Calculated properties

Calculations on the (112̄0) surface plane of Ga₅P₂Sb₃ (R3m, rhombohedral) (8.3 Å film) with HSE06 (remark: doubtful: it includes the strain energy of another functional's geometry) yield a surface energy of 0.48 J/m².
Calculations on the (100) surface plane of AlAs₃B₂ (I4̄m2, tetragonal) (8.9 Å film) with MACE-MPA-0 (machine-learned potential) yield a surface energy of 0.63 J/m².
With HSEsol, we obtain for the (010) surface plane of η-AuSn₄ (Ccce, orthorhombic) (5.9 Å film) (remark: doubtful: it includes the strain energy of another functional's geometry) a surface energy of 0.41 J/m².
With HSE06, we obtain for the (001) surface plane of AsTi (P2₁3, cubic) (5.0 Å film) (remark: doubtful: it includes the strain energy of another functional's geometry) a surface energy of 0.45 J/m².
With PBEsol, we obtain for the (11-20) surface of VW2CN2 (P-6m2) (4.3 Å film) a surface energy of 3.58 J/m².
With LDA, we obtain for the (110) surface of Ga2AsSb (Pmn21) (8.1 Å film) (remark: doubtful: it includes the strain energy of another functional's geometry) a surface energy of 0.86 J/m².
With HSE06, we obtain for the (001) surface plane of PdYbZn (Pnma, orthorhombic) (15.6 Å film) (remark: doubtful: it includes the strain energy of another functional's geometry) a surface energy of 0.96 J/m².
Calculations on the (110) surface plane of Hf₃OZn (Cmcm, orthorhombic) (9.6 Å film) with vdW-DF-C09 (remark: doubtful: it includes the strain energy of another functional's geometry) yield a surface energy of 2.48 J/m².
With SOGGA, we obtain for the (010) surface plane of ScSeTe (Cmcm, orthorhombic) (14.5 Å film) (remark: doubtful: it includes the strain energy of another functional's geometry) a surface energy of 0.64 J/m².
With PBEsol, we obtain for the (10-10) surface of Ca3PdIn3Sn2 (P-62m) (6.5 Å film) a surface energy of 0.86 J/m².
With r²SCAN, we obtain for the (001) surface plane of tetragonal C₂Y (I4/mmm, tetragonal) (6.1 Å film) a surface energy of 1.11 J/m².
Calculations on the (112̄0) surface plane of Cs₅CuSb₂ (R3̄m, rhombohedral) (6.3 Å film) with PBEsol yield a surface energy of 0.16 J/m².
With r2SCAN+SOC, we obtain for the (10-10) surface of ZrNiGa (P-62m) (11.8 Å film) (remark: doubtful: it includes the strain energy of another functional's geometry) a surface energy of 2.28 J/m².
Calculations on the (100) surface of BaSiTe3 (P-1) (22.6 Å film) with HSE06 (remark: doubtful: it includes the strain energy of another functional's geometry) yield a surface energy of 0.08 J/m².
With r2SCAN+D3(BJ)-ATM, we obtain for the (111) surface plane of Br₆K₂V (Fm3̄m, cubic) (11.7 Å film) a surface energy of 0.12 J/m².
Calculations on the (001) surface plane of Ag₂CoCu₂ (I4/mmm, tetragonal) (9.0 Å film) with MACE-MPA-0 (machine-learned potential) yield a surface energy of 0.81 J/m².